DFT results

Calculations on C5H5BrNO4Re [P-1] (at 2 GPa) with rVV10 yield a lowest optical phonon at the zone centre (negative if imaginary) of 28.98 cm⁻¹.
With HSE06, we obtain for hexagonal Sc2S [P63mc, hexagonal] a calculated band gap of 0.00 eV.
With HSE06+D3, we obtain for hexagonal elemental nitrogen [P63/mmc, hexagonal] (-1% (0001) biaxial strain) (remark: doubtful: two programs disagree under rev-vdW-DF2) a lattice constant c of 7.472 Å. When unstrained N2 (β, hexagonal, P63/mmc) is measured, a = 4.04, c = 6.6 Å (39 K).
Calculations on hexagonal scandium(III) fluoride [P63/mmc, hexagonal] (cell parameters taken from YF3) with LC-ωPBE yield a calculated smallest direct gap of 12.29 eV.
With PBEsol, we obtain for triclinic InAgMgSe2S [P1, triclinic] (P1-type order, 50% pairs of dissimilar atoms) a formation energy of -0.67 eV/atom.
Calculations on triclinic AlAgGeS4 [P1, triclinic] with TASK yield an onset of strong absorption (10 per μm) of 3.284 eV, a reflectance at 589 nm of 17.21 %, a refractive index at 589 nm of 2.413, an extinction coefficient at 589 nm of 0.097, a refractive index at 193 nm of 2.434 and an extinction coefficient at 193 nm of 1.001.
With r2SCAN, we obtain for tetragonal ordered AlP0.5Sb0.5 [I-42d, tetragonal] (remark: doubtful) an electron effective mass of 0.33 m_e.
Calculations on triclinic C32H22CuN8O4S4 [P1, triclinic] with rVV10+SOC yield a magnetic moment of 0.01 μB/atom.
With HSE06, we obtain for tetragonal WNbNaO6 [P-421m, tetragonal] (-1% (001) biaxial strain) a calculated band gap of 3.92 eV.
Calculations on ε-cobalt metal [P4132, cubic] (-1.2% (001) biaxial strain) with PBEsol yield a density of states within about 0.4 eV of the Fermi level of 1.046 states/eV per atom, a spin polarisation near the Fermi level of -62.90 %, a largest spin moment on one atom of 1.697 μB, an energy relative to the unstrained cell of 3.401 meV/atom and a mean in-plane stress, positive in tension of -4.438 GPa. When unstrained Co (P63/mmc) is measured, the ordered moment is 1.72 μB (for Co, 0 K, neutron diffraction).
With HSE06, we obtain for trigonal Al2Cu3Rh2Nb [P3m1, trigonal] (remark: doubtful: it includes the strain energy of another functional's geometry) a formation energy of -0.36 eV/atom.
Calculations on orthorhombic Pt4Mg2B [Cmmm, orthorhombic] with LDA (remark: doubtful: it includes the strain energy of another functional's geometry) yield a formation energy of -0.60 eV/atom.
With PBEsol, we obtain for tetragonal In3MgBa [I-4m2, tetragonal] ([100] axis strained uniaxially by +0.75%) a density of states within about 0.2 eV of the Fermi level of 0.327 states/eV per atom, an energy relative to the unstrained cell of 0.190 meV/atom and a uniaxial stress, positive in tension of 0.438 GPa.
With HSE06+D3, we obtain for triclinic C12H10Cl2ZnN2O4 [P-1, triclinic] ([100] axis strained uniaxially by +1.5%) a calculated band gap of 3.73 eV.
Calculations on tetragonal Ir8Zr [I4/mmm, tetragonal] with MACE-MPA-0 (machine-learned potential) (remark: without LO-TO splitting) yield a highest zone-center phonon of 217 cm-1.
Calculations on La2Rh4FeSb3 [P-4m2] with r2SCAN yield a density of states within about 0.2 eV of the Fermi level of 0.599 states/eV per atom, a spin polarisation near the Fermi level of -35.45 % and a largest spin moment on one atom of 3.209 μB.
Calculations on cubic BiAuF6 [Fm-3m, cubic] with r2SCAN yield a volume of 20.3 Å³/atom.
Calculations on Na2InGaSe4 [Amm2] with PBEsol yield an electron effective mass of 0.16 m_e.
Calculations on rhombohedral LaCsSTe [R3m, rhombohedral] (-1.2% (0001) biaxial strain) with PBEsol yield a volume of 35.6 Å³/atom.
With PET-OMAD-S+D3(BJ) (machine-learned potential), we obtain for monoclinic silver tetrachloroaurate [C2/m, monoclinic] ([001] axis strained uniaxially by +4.5%) an energy relative to the unstrained cell of 4.773 meV/atom and a uniaxial stress, positive in tension of 1.349 GPa.
With MS-B86bl, we obtain for hexagonal W3ZrHf2N6 [P-62m, hexagonal] a formation energy of -0.74 eV/atom.
With PBEsol+DMFT, we obtain for hexagonal Mn2Ge [P63/mmc, hexagonal] (+1.5% (0001) biaxial strain) a largest lasting moment of a d shell in the paramagnet of 2.759 μB and a largest instantaneous moment of a d shell of 3.108 μB.
With TM, we obtain for CdZr3Se [Cmcm] a density of states within about 0.2 eV of the Fermi level of 0.822 states/eV per atom.
With r2SCAN, we obtain for cubic Ag3La3Sb4 [I-43d, cubic] a density of 7.619 g/cm³, a mean distance to the nearest neighbour of 2.936 Å, a lattice constant a of 10.23 Å and a mean distance from the Ag site to its 8 nearest neighbours of 2.992 Å.
With HSE06, we obtain for tetragonal ordered Cd0.25Hg0.25Zn0.5S [I-42m, tetragonal] ([001] axis strained uniaxially by +2%) a mean transverse strain of -0.787 %.
Calculations on C6H12N2Te4 [P-1] with HSE06+D3 yield a calculated band gap of 1.39 eV.
With optPBE-vdW, we obtain for rhombohedral BiInS2 [R-3m, rhombohedral] a density of states within about 0.2 eV of the Fermi level of 0.151 states/eV per atom and a mean Fermi velocity of 10.63 10⁵ m/s.
With r2SCAN, we obtain for orthorhombic Pd2ZrMg [Cmmm, orthorhombic] a density of states within about 0.4 eV of the Fermi level of 0.592 states/eV per atom and an energy relative to the P4/mmm order of 7.539 meV/atom.
With PET-OMat-S (machine-learned potential), we obtain for cubic CoCr3 [Pm-3n, cubic] a formation energy of 0.06 eV/atom.
With r2SCAN, we obtain for trigonal InCrO4 [P-3m1, trigonal] an electron effective mass of 3.11 m_e.
With PBEsol, we obtain for cubic TaBaO3 [Pm-3m, cubic] a bulk modulus of 196 GPa.
Calculations on cubic In2Ti6O [Fm-3m, cubic] with r2SCAN yield a calculated smallest direct gap of 0.198 eV.